Computed values

Li4CaMgSi2 (space group R3m), V_{Mg}^0, 32-atom supercell, referenced to the pure elements
functional: PBE+D3(BJ)
remark: doubtful: it includes the strain energy of another functional's geometry
formation enthalpy: 0.44 eV

vacancy-ordered double perovskite Rb2HfCl6 (space group Fm-3m)
functional: DFT (PBE)
average ε∞: 2.706
zero-frequency electronic refractive index (directional average): 1.645
ne − no: 0.000

B1 YBi
functional: revPBE
remark: doubtful: it includes the strain energy of another functional's geometry
formation enthalpy: -0.91 eV per atom
experiment: formation enthalpy -44 kcal/mol, or -0.954 eV/atom (NaCl type)

In3GaAlSb5 (space group R3m), Hf substituting for In (site 2 of 3), 1 in 12
functional: DFT (LDA)
remark: doubtful: the moment doesn't fit the electron count, so bands are partly filled on this k-mesh
cell spin magnetic moment: 0.607 μB
highest spin moment of any atom: 0.227 μB

ordered Sc0.5Al0.5N (space group R-3m), V_{Al}^0, periodic cell with 28 atoms
functional: DFT (PBE)
remark: doubtful
cell spin magnetic moment: 0.186 μB
highest spin moment of any atom: 0.022 μB

Nb2WVO8 (space group P2/m)
functional: DFT (LDA)
mean separation ⟨d⟩ between niobium and its 6 closest neighbors: 2.026 Å

KCl, (110) thin film, around 9 angstroms thick, outermost potassium swapped out for rubidium
functional: DFT (PBEsol)
electron affinity: 1.23 eV

GeSi2C2Sn (space group I-4m2)
functional: DFT (r2SCAN)
mean density of states in a window of roughly ±0.2 eV centred on EF: 0.105 states/eV per atom